Simulation summary

According to transition-state theory on ωB97M-V//r2SCAN+rVV10, the reaction SiMe3(NMe2) → SiMe3* + NMe2* (SiMe3(NMe2) = (dimethylamino)trimethylsilane) on hydroxylated m-ZrO2(-111) with 4.5 × 10¹⁴ bridging OH/cm² (1.33 nm² periodic slab, gas held at 10 Pa) (remark: r2SCAN+rVV10 missed its lab check on sticking probabilities; includes a rearrangement of the surface; the saddle may be that of another motion; with estimated vibrations) has a log10 of the rate constant of the reaction from the adsorbed state in s⁻¹ (250 °C) of -0.7.
At the scalar-relativistic Hartree-Fock level, a free pair of neutral carbon and strontium atoms (lowest electronic state found, relative to the separated-atom limit) (remark: not checked against measurements) shows an interaction energy (0.9 Å apart) of 71.88 eV, an interaction energy (1 Å apart) of 44.34 eV, an interaction energy (1.1 Å apart) of 27.89 eV, an interaction energy (1.2 Å apart) of 18.14 eV, an interaction energy (1.3 Å apart) of 12.30 eV and an interaction energy (1.4 Å apart) of 8.678 eV.